Calculated properties

[r2SCAN meta-GGA] tetragonal As₄CuLa₂Ni₃ [P-4m2, no. 115]: EFG tensor eigenvalue Vzz for La = -1.06 ×10²¹ V/m², ηQ(La) = 0.02, La NQCC (absolute value) = 5.29 MHz, highest NQR transition frequency for La = 1.13 MHz, EFG tensor eigenvalue Vzz for Cu = 0.75 ×10²¹ V/m², ηQ(Cu) = 0.00
[r2SCAN+rVV10 shifted to the HSE06 gap] tetragonal ordered Mg₀.₂₅Cd₀.₇₅Te [I-42m, no. 121]: static index of refraction (electronic only) = 2.56, optical dielectric constant = 6.55, refractive index at 589 nm = 2.92, Δn(λ → ∞) = 0.002, optical birefringence at 589 nm = 0.003, E_onset (direct absorption, α = 1/μm) = 2.04 eV
[r2SCAN meta-GGA] tetragonal Au₂InTi₂ [P4/mbm, no. 127]: mean Ti Bader volume = 11.0 Å³, mean Au Bader volume = 23.8 Å³, mean In Bader volume = 22.1 Å³
[r2SCAN shifted to the HSE06 gap] Zn3(BO3)2 [P-1]: refractive index at 589 nm for light polarized at 40° to a = 1.65, n (λ = 589 nm, E at 43° to c) = 1.72, n (λ = 589 nm, E at 52° to c) = 1.72
[r2SCAN meta-GGA] triclinic HfSc₃Y [P-1, no. 2]: EFG tensor eigenvalue Vzz for Y = -5.71 ×10²¹ V/m², ηQ(Y) = 0.92, EFG tensor eigenvalue Vzz for Hf = 7.81 ×10²¹ V/m², ηQ(Hf) = 0.73, Hf NQCC (absolute value) = 636 MHz, highest NQR transition frequency for Hf = 129 MHz
[r2SCAN meta-GGA] orthorhombic B₄Ca₂Co₂IrRh₂ [Fmmm, no. 69]: mean Ca Bader volume = 12.7 Å³, mean Co Bader volume = 12.4 Å³, mean Rh Bader volume = 17.3 Å³, mean Ir Bader volume = 22.0 Å³, mean B Bader volume = 8.8 Å³
[r2SCAN meta-GGA] Sr3GdRhO6 [R-3c]: mean Sr Bader volume = 16.2 Å³, mean Gd Bader volume = 15.1 Å³, mean Rh Bader volume = 11.5 Å³, mean O Bader volume = 13.8 Å³
[r2SCAN meta-GGA] orthorhombic P₃V₂W [Pmc2₁, no. 26]: EFG tensor eigenvalue Vzz for W = -7.03 ×10²¹ V/m², ηQ(W) = 0.36